## Cs3FeI3Br2F (P1, No. 1)
r2SCAN+U results
compression modulus: 6 GPa

## Cd3SeS2 (P-3m1)
r2SCAN+rVV10 results
compression modulus: 82 GPa